Within r2SCAN, BaPtNpO<sub>6</sub> (space group P312, trigonal) is found to have a site moments (Np) of 1.06 μB and a site moments (O) of -0.05 μB.
Within r2SCAN+rVV10, Li<sub>4</sub>Ba<sub>2</sub>TlBi<sub>3</sub> (space group P-4m2, tetragonal) is found to have a site moments (Ba) of 0.03 μB and a site moments (Tl) of 0.09 μB.
Within r2SCAN+rVV10, RbNa<sub>2</sub>PuI<sub>6</sub> (space group R3, rhombohedral) is found to have a site moments (Pu) of 4.93 μB.
Cs<sub>2</sub>PuO<sub>2</sub>Br<sub>4</sub> (space group P2<sub>1</sub>/c, monoclinic) was studied in r2SCAN+U, where its site moments (Pu) equals 1.66 μB and its site moments (O) equals -0.11 μB.
TiCr<sub>2</sub>Pt<sub>9</sub> (space group P4/mmm, tetragonal) was studied in r2SCAN, where its site moments (Cr) equals 3.17 μB.
Tl2PbUSe4 (space group P2/m) was studied in r2SCAN+rVV10, where its site moments (U) equals 2.01 μB.
V<sub>2</sub>Co<sub>3</sub>Ni<sub>3</sub> (space group Pmmm, orthorhombic) was studied in r2SCAN, where its site moments (V) equals -1.05 μB.
Ti<sub>6</sub>MoCo<sub>5</sub> (space group Immm, orthorhombic) was studied in r2SCAN, where its site moments (Mo) equals 0.06 μB.